Crystal; Space group; System; Method; Remark; Result
AgScO2; P6_3/mmc, hexagonal; under biaxial strain of +0.5% in the (0001) plane; vdW-DF-cx; -; calculated min. direct gap 2.573 eV
CaScPO; Pmma; -; DFT-r2SCAN; doubtful: the gap is so narrow that the bands may be inverted; harmonic mean of the directional hole effective masses 0.158 mₑ
PtPd3Nb2Ti6; I4mm, tetragonal; -; DFT-r2SCAN; -; "crystal density 8.476 g cm⁻³; mean nearest-neighbour distance 2.722 Å; unit-cell parameter a 4.566 Å; c 18.55 Å; average distance from Pd to its 14 nearest neighbors 2.934 Å; average distance from Pt to its 14 nearest neighbors 2.928 Å"
Sn3TeS2Se3; P3m1, trigonal; -; r2SCAN+rVV10; -; density of states within about 0.2 eV of the Fermi energy 0.143 states/eV per atom
CsTlY2Se4; P-6m2; -; r2SCANh; -; average volume per atom 30.7 A^3/atom
NiSn2; Fm-3m; -; DFT (LDA); without LO-TO splitting; ω_max(Γ) 171 1/cm
Cd2YAsO6; R3, rhombohedral; -; DFT-PBEsol; -; Debye temperature from elastic constants 474.4 K
Ag2TlNaTe2; P-3m1, trigonal; -; B1WC; -; calculated bandgap energy 1.08 eV
ordered AlP0.25As0.75; P-4m2, tetragonal; -; DFT-HSE06; -; calculated bandgap energy 2.02 eV
LaPt2Ag2; Fmmm; -; DFT-HSE06; -; calculated bandgap energy 0.00 eV
ordered BeSe0.5Te0.5; P-4m2, tetragonal; -; DD-r2SCANH; -; calculated bandgap energy 3.07 eV
Ca4SeTe3; Cmmm; -; DFT-HSE06; -; calculated bandgap energy 2.33 eV